According to WC, NbAgCo$_{4}$ [F$\bar{4}$3m, cubic] has a density of states within about 0.2 eV of the Fermi level of 1.403 states/eV per atom, a spin polarisation near the Fermi level of -56.82 % and a largest spin moment on one atom of 0.831 μB.

According to DFT (r2SCAN), Sr$_{4}$As$_{2}$HBr [R$\bar{3}$m, rhombohedral] has a volume of 30.3 Å³ per atom.

According to hybrid DFT (HSE06), Ba$_{2}$MgH$_{6}$ [Fm$\bar{3}$m, cubic] has a formation energy of -0.50 eV per atom.

At the SevenNet-0 (machine-learned potential) level, NiAgIn4 [P4/mmm] shows a formation energy of -0.10 eV per atom.

At the BLYP level, SrCu2Te2 [I4/mmm] (-1.2% uniaxial strain along [100]) shows a calculated band gap of 0.51 eV.

At the DFT (r2SCAN) level, NaCa$_{2}$BiO [P4/mmm, tetragonal] shows a formation energy of -1.77 eV per atom.

According to DFT (PBEsol), tetragonal YNbO$_{4}$ (+1.5% uniaxial strain along [001]) has an energy relative to the unstrained cell of 1.549 meV/atom and a uniaxial stress, positive in tension of 2.694 GPa.

At the r2SCAN+rVV10 level, PtPbF$_{6}$ [R$\bar{3}$, rhombohedral] shows a mean electron effective mass of 1.23 electron masses.

At the hybrid DFT (HSE06) level, cubic BaFeO3 [Pm-3m] shows a density of states within about 0.2 eV of the Fermi level of 0.091 states/eV per atom, a spin polarisation near the Fermi level of 100 % and a largest spin moment on one atom of 3.723 μB.

According to optB86b-vdW, Pb$_{3}$Sn$_{2}$SeTe$_{4}$ [I4mm, tetragonal] (at 3 GPa) (remark: doubtful: the gap is so narrow that the bands may be crossed or inverted) has a calculated band gap of 0.04 eV.

At the DFT (PBEsol) level, BaScS2F [P4/mmm] shows a volume of 21.0 Å³ per atom.

At the DFT-LDA level, CuPSe [Pmn2$_{1}$, orthorhombic] shows a formation energy of -0.04 eV per atom.

At the DFT-LDA level, BaC$_{2}$ [C2/m, monoclinic] shows a volume of 21.9 Å³ per atom.

According to r2SCANh, SrPbHf$_{2}$O$_{6}$ [Imm2, orthorhombic] (+2% uniaxial strain along [001]) has a calculated smallest direct gap of 4.831 eV.

At the hybrid DFT (HSE06) level, TaTi$_{2}$SiC$_{4}$ [P3m1, trigonal] shows a volume of 12.6 Å³ per atom.

At the MACE-MPA-0 (machine-learned potential) level, Ag$_{2}$HfSe$_{3}$ [Imm2, orthorhombic] shows a volume of 28.6 Å³ per atom.

According to DFT (r2SCAN), CaPb$_{3}$Ga$_{4}$O$_{10}$ [P1, triclinic] has a volume of 13.3 Å³ per atom.

At the rMS-RPBEl level, InGa2BP4 [Pm] shows a calculated smallest direct gap of 0.810 eV.

At the DFT (PBEsol) level, HfPd2Al [P4/mmm] shows a density of states within about 0.4 eV of the Fermi level of 0.637 states/eV per atom, a shear modulus (Hill average) of 40.96 GPa, a Young's modulus (Hill average) of 113.6 GPa, a highest zone-centre vibration of the computed cell of 282.2 cm⁻¹, an energy relative to the Fm-3m structure of 52.42 meV/atom and a Poisson's ratio (Hill average) of 0.387.

At the WC level, CaPdRhP2 [I-4m2] (on the lattice of CaPdNiP2) shows a density of states within about 0.2 eV of the Fermi level of 0.483 states/eV per atom.

At the PET-OMAD-S (machine-learned potential) level, Mg2AlB6 [R-3m] shows a shear modulus (Hill average) of 127.1 GPa, a Young's modulus (Hill average) of 300.4 GPa, a highest zone-centre vibration of the computed cell of 853.4 cm⁻¹, an energy of mixing from AlB2 and MgB2 in the P6/mmm structure of -26.59 meV/atom, a Poisson's ratio (Hill average) of 0.181 and a longitudinal speed of sound in a polycrystal of 10.68 km/s.

At the DFT (PBEsol) level, Pb$_{4}$GeTe$_{5}$ [I4/mmm, tetragonal] shows a volume of 32.0 Å³ per atom.

At the hybrid DFT (HSE06) level, Mg3ZnO4 [P-6m2] shows a lattice constant a of 3.482 Å, a lattice constant c of 8.459 Å, a density of 3.783 g/cm³ and a mean distance to the nearest neighbour of 2.010 Å.

At the PBEsol+SOC level, Mo$_{2}$IrNi [Cmmm, orthorhombic] shows a density of states within about 0.2 eV of the Fermi level of 0.832 states/eV per atom.

According to PET-OMat-S (machine-learned potential), Cu3Ni3Sn2 [Fmmm] (remark: without LO-TO splitting) has a highest zone-center phonon frequency of 240 cm⁻¹.

At the hybrid DFT (HSE06) level, ScCo$_{2}$In [Fm$\bar{3}$m, cubic] shows a lowest optical phonon at the zone centre (negative if imaginary) of 206.8 cm⁻¹.

At the DFT (r2SCAN) level, K$_{3}$CuC$_{4}$N$_{4}$ [R3c, rhombohedral] shows a volume of 19.1 Å³ per atom.

According to SG4, Sc2PbSnO6 [R3] has a mean electron effective mass of 0.75 electron masses.

According to DFT (PBEsol), half-Heusler TiNiGe [F-43m] has a lattice constant a of 5.592 Å, a density of 6.808 g/cm³, a mean distance to the nearest neighbour of 2.421 Å and a mean distance from Ni to its 8 nearest neighbours of 2.421 Å. As measured, TiNiGe (NiTiSi type, Pnma) has a density of 7.11 g/cm³ (293 K, X-ray density, X-ray diffraction).

At the mBEEF level, Ba$_{3}$MgO$_{4}$ [Pmmm, orthorhombic] shows a volume of 18.6 Å³ per atom.

At the BLYP level, TaNi$_{2}$Si$_{2}$ [I4/mmm, tetragonal] shows a density of states within about 0.2 eV of the Fermi level of 0.525 states/eV per atom.

According to DFT (r2SCAN), TaVPd$_{10}$ [C2/m, monoclinic] (on the lattice of HfTaPd10) has a density of states within about 0.4 eV of the Fermi level of 0.715 states/eV per atom, a spin polarisation near the Fermi level of 24.87 % and a largest spin moment on one atom of 1.833 μB.